[r2SCAN+rVV10//rev-vdW-DF2] reaction NbCp(CO)4(g) + 2 SiH4(g) → NbSi2(s) + 5/3 CH3CCH(g) + 4 CO(g) + 19/6 H2(g) (remark: this method missed its lab check, putting depositions too far uphill): electronic reaction energy ΔE_r = 4.34 eV, reaction free energy ΔG(T = 200 °C, p_i = 1 bar for each gas) = 0.17 eV, reaction free energy ΔG(T = 300 °C, p_i = 1 bar for each gas) = -0.64 eV, reaction free energy ΔG(T = 400 °C, p_i = 1 bar for each gas) = -1.45 eV